Computed values

We ran r2SCAN on Fe6Si5 (space group C2/m) and found that its states at the Fermi level per eV per atom of its element (Fe 3d) is 0.68 and its states at the Fermi level per eV per atom of its element (Si 3p) is 0.15. We ran r2SCAN+U on MnSrF6 (space group P-31c) and found that its mean Bader basin volume (Sr) is 17.8 Å³, its mean Bader basin volume (Mn) is 6.1 Å³ and its mean Bader basin volume (F) is 15.2 Å³.